r2SCAN+rVV10 run on a free-standing (111) film of 5 cation layers cut from non-polar orthorhombic (Pbcn) Hf0.5Zr0.5O2, indexed on a 4.9 × 5.7 × 5.2 Å cell, Hf and Zr in alternate planes, with 4 H2O taken up on each face per 48 Å² cell (remark: not checked against measurements; the bare film is only metastable; some molecules are loosely bound and turn easily; sensitive to the arrangement of H) finished: ionization potential change ΔI compared with the bare slab (bulk valence band top to vacuum level, both faces averaged) = -0.72 eV